Calculated properties

## VScSr2O6(100) (I4/m), 5.5 Å thick layer
LDA results
EA: 3.60 eV

## BaCd2Sb2 (P-3m1), (10-11) surface, 3.7 Å film
PBEsol results
EA: 3.32 eV

## ordered In0.2Ga0.8As(11-20) (R3m), 6.1 Å thick layer
LDA results
EA: 4.83 eV

## 1T-platinum diselenide, 2D form, 3 monolayers
rVV10 results
EA: 4.97 eV